Computed values

orthorhombic ordered TlOCl0.5Br0.5 (Pmm2, orthorhombic) / r2SCAN+D3(BJ) / calculated E_gap: 1.0 eV
HfFe2Pd9 (P4/mmm), +2% biaxial strain in the (110) plane, other dimensions held / HSE12s / calculated E_gap: 0.0 eV
rhombohedral As5Ga3In3P (R3, rhombohedral), [0001] axis strained uniaxially by +0.5% / r2SCAN0 / calculated E_gap: 1.4 eV
BaFeSeO6 (P312), on the lattice of BaFeTeO6 / mBEEF / calculated E_gap: 1.0 eV
rhombohedral CoMn5Ni (R3m, rhombohedral), (0001) biaxial strain, ε = +1% / HSE06 / calculated E_gap: 0.0 eV
monoclinic C5H8F4N2O (C2/c, monoclinic), under an applied pressure of 1.5 GPa / optB88-vdW / calculated E_gap: 4.3 eV
CoAu2AgIn2 (R3m), on the lattice of PdAu2AgIn2 / r2SCAN+rVV10 / calculated E_gap: 0.0 eV
orthorhombic manganese tetraboride (Immm, orthorhombic), shear strain of +3% between the [001] and [100] directions / PBEsol / calculated E_gap: 0.0 eV
rhombohedral CuGaO6Si2 (R3, rhombohedral) / TASK / calculated E_gap: 1.3 eV
VWZr2C4 (R-3m), on the lattice of VWTi2C4 / r2SCAN / calculated E_gap: 0.0 eV
RbMg4PAs2 (P4/mmm), on the lattice of CsMg4PAs2 / HSE06 / calculated E_gap: 2.0 eV
Ti3Al (P63/mmc), +0.5% biaxial strain in the (11-20) plane / r2SCAN / calculated E_gap: 0.0 eV [experiment: unstrained Ti3Al (P63/mmc): band gap 0 eV (metallic, no gap)]
Pb2SiGe2 (Cm) / WC / calculated E_gap: 0.0 eV
MgZn3STe3 (Amm2), +2% uniaxial strain along [100], other dimensions held / GW (G₀W₀@PBE) / calculated E_gap: 1.3 eV
tetragonal InLa2Pt4Si3 (P-4m2, tetragonal), (001) biaxial strain, ε = +2% / TASK / calculated E_gap: 0.0 eV
trigonal C2SiV (P3m1, trigonal), [11-20] axis strained uniaxially by +0.5% / r2SCAN+D3(BJ)-ATM / calculated E_gap: 0.0 eV
Ba3Ga4Pb2 (C2/m) / LDA / calculated E_gap: 0.0 eV
monoclinic Cd2Pb2Se5Sn (C2/m, monoclinic) / PBEsol (remark: doubtful: the gap is so narrow that the bands may be crossed or inverted) / calculated E_gap: 0.1 eV
TiNb6In (Amm2) / r2SCAN / calculated E_gap: 0.0 eV
cubic Ag3Fe (Pm-3m, cubic) / r2SCAN+rVV10 (remark: not the ground state) / calculated E_gap: 0.0 eV
rhombohedral Pb4S7Zn3 (R3m, rhombohedral) / rMS-RPBEl / calculated E_gap: 0.0 eV
trigonal CoNi9Pt2 (P-3m1, trigonal), (0001) biaxial strain, ε = -1% / r2SCAN / calculated E_gap: 0.0 eV
MnFeNi4Ga2 (P4/mmm), +3% uniaxial strain along [001], other dimensions held / HISS (remark: doubtful: it relaxed to a cell whose proportions differ from the given one's by over 8%) / calculated E_gap: 0.0 eV
monoclinic C8H4Br2O2 (C2/c, monoclinic) / DD-r2SCANH+SOC / calculated E_gap: 6.2 eV
rhombohedral ordered In0.25Al0.75Sb0.5As0.5 (R3m, rhombohedral) / HSE06 / calculated E_gap: 0.3 eV
rhombohedral C4HfSiTa2 (R3m, rhombohedral) / vdW-DF-cx / calculated E_gap: 0.0 eV
tetragonal CaH4K2 (I4/mmm, tetragonal) / DD-PBE0 / calculated E_gap: 6.0 eV
rock salt gallium(III) nitride / HSEsol+SOC / calculated E_gap: 2.0 eV [experiment: GaN (P63mc): band gap 3.5 eV (bulk)]
Fe (Fm-3m) / r2SCAN-L (remark: doubtful: the cell isn't fully relaxed) / calculated E_gap: 0.0 eV [experiment: Fe (phase not stated): band gap 0 eV (a metal, no gap)]
CdSiCl6 (R-3) / LDA / calculated E_gap: 2.1 eV
triclinic C8H9NOS (P-1, triclinic), under an applied pressure of 4.5 GPa / HISS / calculated E_gap: 4.7 eV
monoclinic Hg3I3P (Pm, monoclinic) / HSE06 / calculated E_gap: 1.6 eV